Calculated properties

GGA-PBEsol run on tetragonal hafnium tin oxide Hf3SnO8 [I-42m, No. 121] (remark: doubtful: the cell and its end members may not have kept one structure) finished: energy relative to the composition-weighted average of HfO2 and SnO2 in their P42/nmc forms = -11.15 meV/atom
r2SCAN+rVV10 run on tetragonal hafnium tin oxide HfSn3O8 [I-42m, No. 121] (remark: doubtful: the cell and its end members may not have kept one structure) finished: energy relative to the composition-weighted average of HfO2 and SnO2 in their P42/nmc forms = -10.06 meV/atom
vdW-DF-cx run on tetragonal hafnium tin oxide HfSnO4 [I41/a, No. 88] (remark: doubtful: the cell and its end members may not have kept one structure) finished: energy relative to the composition-weighted average of HfO2 and SnO2 in their P42/nmc forms = -13.58 meV/atom